formula  space group  system  theory  remark  result
rhombohedral KTiO4H3  #146  -  DFT-HSE06  -  computed electronic band gap 6.39 eV
monoclinic lanthanum orthotellurate  #4  -  DFT-r2SCAN  -  depth of the electron polaron state below the conduction band minimum 2.63 eV; energy gain on self-trapping of an excess electron 1.04 eV; small electron polaron binding energy on a metal or metalloid site 1.04 eV
cubic V2TeO7  #198  (100) facet  DFT-r2SCAN  -  ionization potential (IP) 7.70 eV
cubic Be4TcSi  #216  -  DFT-r2SCAN  -  average volume per atom 9.2 Å3/atom
triclinic IrNi3As3Se5  #1  (100) facet, spin-unpolarized  DFT-r2SCAN  -  E_surf 0.51 J/m²
B1 cadmium(II) sulfide  -  -  DFT-PBEsol  -  net magnetization 0.00 μ_B/atom
PdMo2O8  Pnnm  element: Li  the filling of voids (r2SCAN)  -  number of Li atoms inserted per formula unit 2
trigonal Ag2CuPt3  #164  -  r2SCAN+rVV10  -  average volume per atom 15.0 Å3/atom
Lu2TiTa2Si4  P41212  -  DFT-r2SCAN  -  computed electronic band gap 0.00 eV
orthorhombic InCdLiI4  #62  -  DFT-r2SCAN  -  shear modulus G 7 GPa; Young's modulus of elasticity 17 GPa
orthorhombic PbBaS2  #38  -  r2SCAN+rVV10  -  average volume per atom 29.5 Å3/atom
triclinic Hf2NiGd4O12  #2  -  DFT-HSE06  -  computed direct band gap 2.39 eV
orthorhombic Al6Ru  #63  -  DFT-r2SCAN  -  volumetric mass density 4.03 g/cm³; decomposition energy ΔEd (compound minus competing phases) 0 meV atom⁻¹; cohesive energy 4.33 eV/atom; DOS at the Fermi level 0.27 per eV per atom
triclinic Sn4In7Zn4MoSb15Cl  #1  -  r2SCAN+rVV10  -  volumetric mass density 5.70 g/cm³; cohesive energy 2.86 eV/atom
rhombohedral Mg18GeSe13S6  #148  -  r2SCAN+rVV10  -  average volume per atom 19.5 Å3/atom
rhombohedral yttrium carbodiimide  #167  -  DFT-r2SCAN  -  ΔEf -0.93 eV/atom
cubic WVTi2  #225  -  r2SCAN+rVV10  -  net magnetization 0.74 μ_B/atom
Ge7Si8TeS32  P2  -  r2SCANh  -  computed electronic band gap 2.46 eV
cubic InZrCo2  #225  -  DFT-r2SCAN  -  ΔEf -0.30 eV/atom
orthorhombic Re2Nb3TiB4  #38  (122) facet  DFT-r2SCAN  -  E_surf 3.23 J/m²
trigonal GaNb3Si5  #152  (10-11) facet  DFT-r2SCAN  -  E_surf 2.22 J/m²
triclinic Ge34Sb5  #2  (001) facet  DFT-r2SCAN  on (001), O next to Ge, H to Sb  dissociative adsorption barrier of gas-phase H2O (r2SCAN) 0.11 eV; dissociation barrier of adsorbed H2O (r2SCAN) 0.77 eV; r2SCAN transition-state energy for H2O dissociation 0.11 eV; final-state energy for H2O dissociation onto adjacent sites (r2SCAN) -0.53 eV
monoclinic molybdenum trisulphide  #11  (20-1) facet  r2SCAN+rVV10  -  E_surf 0.23 J/m²
monoclinic Sb2OSe2  #12  -  r2SCAN+D4  -  volumetric mass density 5.74 g/cm³; decomposition energy ΔEd (compound minus competing phases) 6 meV atom⁻¹
MnAlSi  I4mm  (001) surface, no spin  DFT-r2SCAN  may be polar  E_surf 2.20 J/m²
tetragonal Al4Ru10Ti4CsAs2  #139  -  DFT-r2SCAN  -  shear modulus G 58 GPa; Young's modulus of elasticity 146 GPa
Cs6SbTe5O11F7  P-1  -  DFT-HSE06  -  computed direct band gap 5.06 eV; computed band-gap energy (incl. SOC) 5.01 eV
hexagonal In2Hf3B4  #187  -  DFT-r2SCAN  -  volumetric mass density 10.47 g/cm³; decomposition energy ΔEd (compound minus competing phases) 51 meV atom⁻¹; cohesive energy 6.16 eV/atom; DOS at the Fermi level 0.40 per eV per atom
triclinic TlAg2Cu2Na7As4  #1  -  r2SCAN+rVV10  -  ΔEf -0.39 eV/atom
Li3Cu2Al5S10  P21  -  DFT-r2SCAN  -  volumetric mass density 2.62 g/cm³; decomposition energy ΔEd (compound minus competing phases) 8 meV atom⁻¹; cohesive energy 4.26 eV/atom
Rb2VSe3  Fmmm  -  DFT-HSE06  -  computed electronic band gap 2.20 eV
Lu3BiO6  Ia-3  -  DFT-r2SCAN  -  average volume per atom 14.7 Å3/atom